{"formula": "KScHf2O6", "sg": "Amm2", "xc": "TPSS", "remark": "doubtful: it includes the strain energy of another functional's geometry", "energy of formation [eV per atom]": -3.17}
{"formula": "GeScGaSe4", "sg": "I-4m2, #119", "xc": "DFT-PBE", "remark": "doubtful: it includes the strain energy of another functional's geometry", "energy of formation [eV per atom]": -0.70}